Computed values

Formula & Symmetry & Method & Remark & Result \\
\hline
trigonal SbAs₂Se₃Cl₃ & P31m, no. 157 & HSE06 & - & calculated minimum direct band gap 2.68 eV \\
Na2FeO3 & Cmc21 & r²SCAN+U & - & cell volume per atom 12.1 Å³ per atom \\
PrMn2Si2 & I4/mmm & PBE & 4f levels left out & calculated VBM–CBM gap 0.00 eV \\
rhombohedral KLuO₂ & R3̄m, no. 166 & HSE06 & - & calculated minimum direct band gap 5.38 eV; density ρ 6.65 g cm⁻³; ΔE vs. competing phases -158 meV/atom \\